SrNaInHg (space group P4/nmm) | PBE | density of states within about 0.2 eV of the Fermi energy 0.636 states/eV per atom
CdGa$_2$O$_4$ (space group R3m), applied [1$\bar{1}$00]–[0001] shear of +4.5% | PBEsol (remark: doubtful) | orientationally averaged effective hole mass (harmonic average) 2.148 mₑ
hexagonal BN | WC | theoretical bandgap energy 3.46 eV; vs experiment: band gap = 6.4 eV (hexagonal, approximate)
In$_6$PAs$_4$Sb (space group P3m1) | PET-OMat-S (machine-learned potential) | lowest zone-centre optic mode frequency (negative when imaginary) 24.84 1/cm